Simulation summary

According to r2SCAN+rVV10, Hg2I4InRb (P1) has a field gradient Vzz (Rb) of -2.05 ×10²¹ V/m², a field gradient's asymmetry (Rb) of 0.89, a quadrupole coupling size (Rb) of 6.61 MHz, a highest NQR line (Rb) of 3.72 MHz, a field gradient Vzz (In) of -3.54 ×10²¹ V/m² and a field gradient's asymmetry (In) of 0.69. According to DFT-r2SCAN, Ca3Ir (Pnma) has a states at the Fermi level per eV per atom of its element (Ca 3d) of 0.28 and a states at the Fermi level per eV per atom of its element (Ir 5d) of 0.22. At the r2SCAN+rVV10 level, C16H15NO3 (P-1) shows a nearest neighbours (C–H) of 1.08 Å, a nearest neighbours (C–O) of 1.21 Å, a nearest neighbours (C–N) of 1.28 Å and a nearest neighbours (C–C) of 1.39 Å. At the r2SCAN+rVV10 shifted to the HSE06 gap level, BaGaS4Y (P21/m) shows an onset of direct absorption at 1 per μm of 3.79 eV, a calculated onset above band gap of 1.14 eV, an onset of direct absorption at 10 per μm of 4.22 eV, a direct absorption at 589 nm of 0.00 per μm and an efficiency of an ideal solar cell 0.5 μm thick by direct absorption of 0.7 %.